First-principles data

bare β-Ga2O3(010), surface Ga atom (bonded to 5 O; 1.7 Å below the adsorbate-free surface's top heavy atom) beside reacted SiCl4 (split into Cl2Si (on O) and 2 × Cl (on Ga)), coverage 0.73 per nm² | HSE06 ΔSCF on r2SCAN+rVV10 geometries (remark: its lab check passed, but had no case like this; the surface is metastable, as it has a lower form; other products may be lower) | Ga 2p3/2 BE shift from the substrate signal 0.89 eV
clean GaN(10-10), surface Ga atom (bonded to 3 N, and to C of the adsorbate; 0.2 Å above the adsorbate-free surface's top heavy atom) beside reacted SiHMe3 (split into C2H7Si (on N) and CH3 (on Ga)), coverage 1.01 × 10¹⁴ cm⁻² | r2SCAN ΔSCF on r2SCAN+rVV10 geometries (remark: its lab check passed, but had no case like this; other products may be lower) | Ga 2p3/2 BE shift from the substrate signal 0.30 eV | Ga 2p3/2 CLS in the initial-state approximation, relative to the substrate peak 0.14 eV | final-state component of the Ga 2p3/2 CLS (referenced to the substrate line) 0.16 eV